{"compound": "5-layer stack of MoS2 in AbA BaB AcA CaC AcA stacking", "system": "stacking notation starts at the bottom, capitals mark anions", "method": "r2SCAN+rVV10", "lattice constant (fixed at the monolayer value) [angstrom]": 3.171}
{"compound": "a 5-layer stack of BN in Ab Ca Ab Bc Ca stacking", "system": "sites lettered from the bottom, anions in capitals", "method": "rev-vdW-DF2", "remark": "not checked against measurements", "lattice constant (fixed at the monolayer value) [angstrom]": 2.509, "per-interface interlayer cohesive energy [meV/Å²]": 21.32, "potential step (top vacuum minus bottom vacuum) [mV]": 283.0, "out-of-plane 2D polarisation (positive upwards) [pC/m]": 2.506}
{"compound": "4-layer stack of H-MoTe2 in AbA CaC AcA CaC stacking", "system": "stacking notation starts at the bottom, capitals mark anions", "method": "DFT-LDA", "remark": "not checked against measurements", "lattice constant (fixed at the monolayer value) [angstrom]": 3.465, "potential step (top vacuum minus bottom vacuum) [mV]": 69.2, "out-of-plane 2D polarisation (positive upwards) [pC/m]": 0.613}
{"compound": "5-layer WSe2 with AbA BcB AbA CaC AcA stacking", "system": "stacking notation starts at the bottom, capitals mark anions", "method": "rev-vdW-DF2", "remark": "not checked against measurements", "lattice constant (fixed at the monolayer value) [angstrom]": 3.299, "per-interface interlayer cohesive energy [meV/Å²]": 22.64, "potential step (top vacuum minus bottom vacuum) [mV]": 53.4, "out-of-plane 2D polarisation (positive upwards) [pC/m]": 0.473}